Calculated properties

Crystal; System; Theory; Result
clean Si(100)-p(2×2) buckled-dimer surface after addition of 5.1 H atoms per nm²; recoil ejection of SiH from the surface, kick along the outward normal to the group SiH as a whole, which has 3 Si-Si bonds to the surface and whose Si lies 1.39 Å below the highest atom, 1.18 nm² cell at 0 K, one trajectory after a recoil of 9.696 eV; r²SCAN molecular dynamics; largest displacement in the slab (as the SiH comes clear) 1.66 Å
H-terminated Si0.5Ge0.5(100)-(2×1) (one H per dimer atom) after addition of 3.3 HCl per nm²; recoil ejection of GeH2 from the surface, kick along the outward normal to the group GeH2 as a whole, which has 2 Ge-Ge bonds to the surface and whose Ge lies 3.37 Å below the highest atom, 1.22 nm² cell at 0 K, one trajectory after a recoil of 5.147 eV; r²SCAN molecular dynamics; largest displacement in the slab (as the GeH2 comes clear) 1.16 Å